DFT results

Si3GeO8 (space group C2/m) was studied in PBE (remark: doubtful: it includes the strain energy of another functional's geometry), where its formation enthalpy equals -2.34 eV per atom. The (0001) surface of hexagonal BiNa3 (space group P63/mmc) (9.6 Å thick film) was studied in r2SCAN, where its average nearest-neighbour interatomic distance equals 3.137 Å, its extent of the slab's atomic coordinates along the surface normal equals 7.711 Å and its minimum atomic pair distance r_min equals 3.133 Å. The (11-20) surface of Al3P2As (space group P3m1) (5.9 Å thick film) was studied in PBEsol, where its ionization potential equals 5.50 eV. Pt-site Ag in PtVTi2 (space group Fm-3m) (sublattice concentration 1/8) was studied in r2SCAN, where its density of states N(E) averaged over approximately EF ± 0.4 eV equals 0.853 states/eV per atom, its degree of spin polarisation around EF equals -46.40 %, its M_tot per cell equals 10.34 μ_B and its highest spin moment of any atom equals 1.692 μ_B. Within HSE06, the (0001) surface of ScAl2N3 (space group P-3m1) (12.7 Å film) is found to have a theoretical minimum direct band gap of 3.739 eV. Within PET-OMat-S (machine-learned potential), the (110) surface of InSc3N4 (space group P4/mmm) (6.8 Å thick film) is found to have an E_surf of 1.00 J m-2. Within optB88-vdW, HfZrNbN3 (space group Imm2) is found to have a density of states N(E) averaged over approximately EF ± 0.2 eV of 0.315 states/eV per atom. W2TaC3 (space group P-6m2) was studied in PET-OMat-S (machine-learned potential), where its average volume per atom equals 10.9 Å³/atom. A neutral S vacancy (site 4 of 4) in NbWMo2S8 (space group Pmm2) (24-atom cell) was studied in PBE+D3(BJ), where its density of states N(E) averaged over approximately EF ± 0.4 eV equals 0.237 states/eV per atom. Within RPBE, the (11-20) surface of Cd5SSe4 (space group R3m) (8.7 Å film) is found to have an electron affinity χ of 4.07 eV. The (11-20) surface of Sn2GeSi (space group R3m) (4.3 Å film, hydrogen-capped) was studied in PBEsol, where its surface energy referenced to the bulk and molecular H2 equals 0.351 J m-2. Within PBEsol, In4CdZnSe8 (space group C2) is found to have a D_calc of 5.502 g/cc, an average nearest-neighbour interatomic distance of 2.546 Å, a cell parameter a of 8.163 Å, a lattice parameter b of 11.52 Å, a c-axis lattice parameter of 8.146 Å and a conventional unit-cell parameter β of 90.28 °. Within PBE, a neutral N monovacancy (next to 2 Si) in Hf3Si3N8 (space group R3) (28-atom simulation cell) is found to have a maximum host-atom displacement Δr_max of 0.241 Å. Within PBEsol, SnHfIn2Cu2O8 (space group Imm2) is found to have a density of states N(E) averaged over approximately EF ± 0.4 eV of 0.281 states/eV per atom, a degree of spin polarisation around EF of -25.31 % and a highest spin moment of any atom of 0.144 μ_B. Within LAK, Ni2CoFeB2 (space group Fmm2) (remark: doubtful: it includes the strain energy of another functional's geometry) is found to have a ΔH_mix relative to FeNiB (Fmmm) and CoNiB (Fmmm) of -25.15 meV per atom. Within WC, MoW2TaN4 (space group Amm2) is found to have a density of states N(E) averaged over approximately EF ± 0.4 eV of 0.432 states/eV per atom. Within LDA, the (010) surface of CaHfPt2 (space group Amm2) (10.1 Å film) is found to have a work function of 3.66 eV. Within PBE, a (001) film of NiCu (about 8 Å thick ({311} on the underlying cubic axes), with Ag for the outermost Cu) is found to have a work function of 4.32 eV. Within PBE, neutral antisite Al on the Ag sublattice in Ag3Al (space group Pm-3m) (32-atom simulation cell) is found to have a density of states N(E) averaged over approximately EF ± 0.4 eV of 0.312 states/eV per atom. Within PET-MAD-S 1.6+D3(BJ) (machine-learned potential), Ga-site Zn (next to 1 As and 3 Sb) in Al3Ga2As4Sb (space group Cm) (sublattice concentration 1/6) is found to have a ΔE_sub of 0.43 eV. Pt2Pd2GeSi3 (space group Pm) was studied in LDA, where its density of states N(E) averaged over approximately EF ± 0.4 eV equals 0.257 states/eV per atom. Sc-site Sn in AlSc2N3 (space group Immm) (sublattice concentration 1/10) was studied in LDA (remark: doubtful: it includes the strain energy of another functional's geometry), where its ΔE_sub equals 5.47 eV. Within LDA, a film with its surfaces parallel to the (001) planes of VO2 (roughly 7 Å in thickness, outermost V sites occupied by Nb) is found to have a net spin moment of 0.20 μ_B/atom. Within HSE06@PBE, a free-standing 2D crystal of Ga2SeS is found to have a theoretical band gap Eg of 3.07 eV.